r²SCAN+rVV10 gives the reaction AsH2* → AsH* + H* (decomposition of an adsorbed fragment; the group's H moves to a surface As atom that is three or more bonds from its site, and its As atom bonds to a surface As atom that is three or more bonds from its site) at two bonded surface atoms (Ga-AsH2 and As-H) on otherwise unpassivated GaAs(110) surface (1.35 nm² cell) a d_H-As (new bond, final state) of 1.51 angstrom and a new As-As bond length in the product of 2.69 angstrom.